{"compound": "CdZnSSe", "space_group": "P3m1", "method": "DFT-PBEsol", "volume [Å³/atom]": 24}
{"compound": "InScO3", "space_group": "P63/mmc", "method": "DFT-PBE", "static permittivity": 17}
{"compound": "NbWRu2O8", "space_group": "P2/m", "method": "DFT-PBE", "density of states within about 0.4 eV of the Fermi level [states/eV per atom]": 0.579}
{"compound": "Ag3HBr2", "space_group": "P-3m1", "method": "DFT-PBE", "volume [Å³/atom]": 20}
{"compound": "ordered W0.5Mo0.5SeTe", "space_group": "P-6m2", "system": "+1% biaxial strain in the (0001) plane, other dimensions held", "method": "HSE06@PBE", "remark": "doubtful: the step to a band edge, which was taken from another method's bands, may not hold here", "computed band gap [eV]": 0.9}
{"compound": "CdPTe3", "space_group": "C2/m", "method": "TPSS", "remark": "doubtful: it includes the strain energy of another functional's geometry", "energy of formation [eV/atom]": 0.0}
{"compound": "layered hexagonal aluminum nitride", "space_group": "P63/mmc", "system": "+1.5% biaxial strain in the (10-10) plane", "method": "DFT-PBEsol", "lowest optical phonon at the zone centre (negative if imaginary) [cm⁻¹]": 175.2, "mean electronic relative permittivity": 4.714, "long-wavelength refractive index (mean over directions)": 2.171, "observed": "unstrained AlN (P63mc): electronic permittivity 4.6; unstrained AlN (wurtzite, P63mc): refractive index 2.1 (at 555 nm, 300 K)"}
{"compound": "ordered Si1.5Ge0.5Ta", "space_group": "F222", "method": "DFT-PBE", "energy of formation [eV/atom]": 0.2}
{"compound": "HfZrO4", "space_group": "Pc", "system": "+1% biaxial strain in the (001) plane", "method": "HSE06@PBE", "computed band gap [eV]": 5.9}
{"compound": "gallium(II) sulfide (GaS)", "system": "atomically thin sheet", "method": "PET-OMAD-S (machine-learned potential)", "lowest optical phonon at the zone centre (negative if imaginary) [cm⁻¹]": 66.19}
{"compound": "bismuth ferrite (BiFeO3)", "space_group": "R3m", "method": "DFT-r2SCAN", "largest spin moment on one atom [μB]": 3.970, "observed": "BiFeO3 (perovskite, R3c): ordered moment 3.7 μB (for Fe, neutron diffraction)"}
{"compound": "WTiO4", "space_group": "P-421m", "system": "+1.5% biaxial strain in the (001) plane", "method": "DFT-PBEsol", "volume [Å³/atom]": 11}